Calculated properties

compound; method; remark; result
GeSe glass (atomic ratio Ge:Se = 47:53); r²SCAN+rVV10; a learned potential made the glass; "average Z*(Ge) 2.22 e; average Z*(Se) -1.96 e"
Si–Ca–B–Al–O glass (19.3 at.% Si, 8.3 at.% Ca, 5.3 at.% B, 4.9 at.% Al and 62.2 at.% O); r²SCAN+rVV10; a learned potential made the glass; "average Z*(Al) 2.66 e; average Z*(B) 2.14 e; average Z*(Ca) 2.33 e; average Z*(O) -1.67 e; average Z*(Si) 3.14 e"
amorphous Ti85Te15 oxide; r²SCAN+rVV10; a learned potential made the glass; "average Z*(O) -2.60 e; average Z*(Te) 4.75 e; average Z*(Ti) 5.28 e"
Hf–Si–Al–O glass (16.5 at.% Hf, 12 at.% Si, 5.8 at.% Al and 65.7 at.% O); r²SCAN+rVV10; a learned potential made the glass; "average Z*(Al) 2.94 e; average Z*(Hf) 4.67 e; average Z*(O) -2.05 e; average Z*(Si) 3.45 e"
Ti–Si–Ge–La–O glass (23.6 at.% Ti, 5.1 at.% Si, 3 at.% Ge, 2 at.% La and 66.3 at.% O); r²SCAN+rVV10; a learned potential made the glass; "average Z*(Ge) 4.02 e; average Z*(La) 4.42 e; average Z*(O) -2.38 e; average Z*(Si) 3.87 e; average Z*(Ti) 4.96 e"
Sn₂₆.₇Zn₅In₃.₉O₆₄.₃ glass; r²SCAN+rVV10; a learned potential made the glass; "average Z*(In) 3.37 e; average Z*(O) -2.09 e; average Z*(Sn) 4.11 e; average Z*(Zn) 2.25 e"
Si–La–Zr–O glass (13.7 at.% Si, 10.9 at.% La, 10.5 at.% Zr and 64.9 at.% O); r²SCAN+rVV10; a learned potential made the glass; "average Z*(La) 4.13 e; average Z*(O) -2.17 e; average Z*(Si) 3.32 e; average Z*(Zr) 4.78 e"
amorphous Si66Zr22Ba12 oxynitride with 66% N; r²SCAN+rVV10; a learned potential made the glass; "average Z*(Ba) 2.81 e; average Z*(N) -2.59 e; average Z*(O) -2.19 e; average Z*(Si) 3.23 e; average Z*(Zr) 4.48 e"